Calculated properties

compound	space group	case	theory	remark	surface energy σ [J/m^2]
Li2MnCoAs2	P-4m2	(001) surface, 6.2 Å film	PET-OMat-S (machine-learned potential)	-	0.29
(100)-oriented ordered Hf₀.₅Ti₀.₅O₂ surface	P-42₁m, tetragonal	7.1-Å-thick slab	GGA-PBE	-	0.93
(11-20)-oriented ordered Sc₀.₅Al₀.₅N surface	P3m1, trigonal	10.0-Å-thick slab	PET-MAD-S 1.6 (machine-learned potential)	-	1.56
CaBGeP	P4/nmm	(100) surface, 4.0 Å film	LDA	doubtful: it includes the strain energy of another functional's geometry	0.81